| Compound | Symmetry | Case | Functional | ⟨dNN⟩ [angstrom] | Average distance from the Si site to its first coordination shell [angstrom] |
|---|---|---|---|---|---|
| Ag₂Si₃ | P6₃/mmc | lattice fixed to that of Ag₂Ge₃ | PBEsol | 2.602 | 2.712 |